{"compound": "MoSSe", "space_group": "P-6m2", "method": "r²SCAN+rVV10", "hole conductivity effective mass (directional harmonic mean) [m_0]": 0.809}